Calculated properties

At the hybrid DFT (HSE06) level, a neutral Ga-on-Mg antisite (12-fold site) in Mg3ZnGa4 [P-1] (32-atom cell) shows a density of states within about 0.4 eV of the Fermi level of 0.302 states/eV per atom.